compound, case, functional, remark, result
electron-induced dipolar dissociation of gaseous BBrI into I⁻ and BBr⁺, -, PBE0-D3(BJ)//ωB97X-D3(BJ), not checked against measurements, thermochemical threshold E_th(0 K) 8.81 eV
"NH2 on NH-covered TiN(111) (θ = 1 ML NH, next-layer N sites)", "coverage 1.08 per nm², reacted: NH3 (with H from the surface, unbound)", vdW-DF2, not checked against measurements; an idealized termination; other products may be lower, energy change on reactive adsorption of the gas-phase molecule (negative if exothermic) -2.29 eV
gas-phase dissociative electron attachment e⁻ + SiH2(OMe)2 → SiH(OMe)2⁻ + H, -, CCSD(T)//ωB97X-D3(BJ), not checked against measurements, thermochemical threshold E_th(0 K) 2.76 eV
phosphosilicate glass with one P to eight Si (modelled as Si32P4O74), "reaction Si-O + HBr → Si-Br + H-O of one molecule with one Si-O bond, at one 1.63 Å bond picked for a low transition state, with the attacked Si bonded to 4 O, and the leaving O to 2 Si at an angle of 126° to the bond", PBE0-D3(BJ) on r²SCAN+rVV10 geometries, the same calculation in r2SCAN+rVV10 missed its lab check on reaction energies; the glass is a bond-switching model; the attacked bond doesn't fully break, overall reaction energy from the free gas molecule and guest-free glass to the product (negative if downhill) 0.25 eV